Simulation summary

With Tersoff (force field), we obtain for BeO (beryllium oxide) [P42/mnm] (+1% uniaxial deformation along [001], cell otherwise fixed) an energy relative to the unstrained structure of 1.204 meV atom⁻¹ and a uniaxial stress (+ tensile, − compressive) of 4.830 GPa.

With PET-OMat-S (machine-learned potential), we obtain for intermetallic Mg2AgZn2Hg [C2/m] (biaxial ε∥ = +1.5%, (001) plane) an energy relative to the unstrained structure of 2.447 meV atom⁻¹ and a mean in-plane stress (negative in compression) of 1.317 GPa.

With r2SCAN+D3(BJ), we obtain for TiP2O6F2 [P-3m1] (+1.5% (0001) biaxial strain, out-of-plane dimension fixed) an energy relative to the unstrained structure of 4.945 meV atom⁻¹ and a mean in-plane stress (negative in compression) of 4.059 GPa.

With PET-OMat-S (machine-learned potential), we obtain for Zn3MoN4 (zinc molybdenum nitride) [Pmn21] (biaxial ε∥ = -3%, (001) plane) an energy relative to the unstrained structure of 18.70 meV atom⁻¹ and a mean in-plane stress (negative in compression) of -8.172 GPa.